Simulation summary

compound  space group  case  functional  boron-11 quadrupole coupling constant (QCC) [MHz]  atomic spin population (Voronoi partitioning) [electrons]
BN  F-43m, cubic  S substitutional on N adjacent to a C substitutional on B, charge +1, spin 1/2, about C3v symmetry, nucleus: B with 4 N at 1.54 to 1.56 Å, 2.28 Å from the atom with the most spin, mean of 3 alike  r2SCAN on HSE06 geometries  0.39  0.014